| crystal | space group | case | theory | remark | result |
|---|---|---|---|---|---|
| tetragonal Cr1 Si2 Ti2 | P4/mbm, tetragonal | - | HSE06 | - | electronic DOS in a window of about ±0.4 eV centered on the Fermi energy 0.327 states/eV per atom |
| tetragonal Al2 Fe1 Ga4 Y2 | I4/mmm, tetragonal | - | r²SCAN | - | electronic DOS in a window of about ±0.4 eV centered on the Fermi energy 0.363 states/eV per atom; spin polarisation in the vicinity of the Fermi level -30.57 %; polycrystalline shear modulus in the Voigt-Reuss-Hill approximation 28.44 GPa; polycrystalline Young's modulus (Hill) 76.87 GPa; highest Gamma-point phonon wavenumber of the calculated cell 342.0 cm-1; largest local spin magnetic moment μ_spin 2.298 μ_B |
| WC-type MoN | P-6m2, hexagonal | - | r²SCAN | - | electronic DOS in a window of about ±0.4 eV centered on the Fermi energy 0.555 states/eV per atom |
| YRh6Si4 | P-6m2 | neutral Rh vacancy (4-fold site), 33-atom cell | PBEsol | - | electronic DOS in a window of about ±0.4 eV centered on the Fermi energy 0.375 states/eV per atom |
| cubic ordered Hf0.5Zr0.5V2 | F-43m, cubic | Ta atom occupying a Hf lattice site (Ta_{Hf}), 1/4 substitution | optB88-vdW | - | electronic DOS in a window of about ±0.4 eV centered on the Fermi energy 1.820 states/eV per atom |
| L12 Ni3Ge | Pm-3m, cubic | Cu atom occupying a Ge lattice site (Cu_{Ge}), 1/8 substitution | r²SCAN | - | electronic DOS in a window of about ±0.4 eV centered on the Fermi energy 0.686 states/eV per atom; spin polarisation in the vicinity of the Fermi level -33.19 %; total magnetic moment per cell 4.281 μ_B; largest local spin magnetic moment μ_spin 0.233 μ_B |
| tetragonal Al6 Pt1 Sr1 | P4/mmm, tetragonal | neutral Pt-on-Al antisite defect (Pt_{Al}) (5-fold site), simulation box of 32 atoms | vdW-DF-C09 | - | electronic DOS in a window of about ±0.4 eV centered on the Fermi energy 0.325 states/eV per atom |
| 6R-TaS2 | - | - | HSE03 | - | electronic DOS in a window of about ±0.4 eV centered on the Fermi energy 0.455 states/eV per atom |
| ZrTe3 | P21/m | - | HSE06+D3(BJ) | - | electronic DOS in a window of about ±0.4 eV centered on the Fermi energy 0.225 states/eV per atom |
| hexagonal Ag1 Al1 Y1 | P-6m2, hexagonal | neutral Y-on-Ag antisite defect (Y_{Ag}), simulation box of 36 atoms | HSE06 | - | electronic DOS in a window of about ±0.4 eV centered on the Fermi energy 0.456 states/eV per atom |
| Ba4Pd3 | I-43d | - | optPBE-vdW | - | electronic DOS in a window of about ±0.4 eV centered on the Fermi energy 0.570 states/eV per atom |
| rhombohedral Hf3 N5 Ti1 V1 | R3m, rhombohedral | neutral Ti-on-Hf antisite defect (Ti_{Hf}) (site 3 of 3), simulation box of 40 atoms | r²SCAN | doubtful: the cells may differ in a second way, such as a distortion that only some of them made, so their differences needn't come from the stated change | electronic DOS in a window of about ±0.4 eV centered on the Fermi energy 0.401 states/eV per atom |
| monoclinic Rh3 Sc2 Sn2 | Cm, monoclinic | - | r²SCAN | - | electronic DOS in a window of about ±0.4 eV centered on the Fermi energy 0.395 states/eV per atom |
| rhombohedral Mo6 Ta1 | R-3, rhombohedral | - | PBEsol | - | electronic DOS in a window of about ±0.4 eV centered on the Fermi energy 0.553 states/eV per atom |
| tetragonal Ni1 Pt6 W1 | P4/mmm, tetragonal | neutral W vacancy (V_{W}), simulation box of 32 atoms | PBEsol | - | electronic DOS in a window of about ±0.4 eV centered on the Fermi energy 1.205 states/eV per atom; spin polarisation in the vicinity of the Fermi level -13.75 %; total magnetic moment per cell 2.524 μ_B; largest local spin magnetic moment μ_spin 0.507 μ_B |
| A15 V3Au | - | Ga atom occupying a vanadium lattice site (Ga_{V}), 1/24 substitution | r²SCAN | - | electronic DOS in a window of about ±0.4 eV centered on the Fermi energy 1.220 states/eV per atom |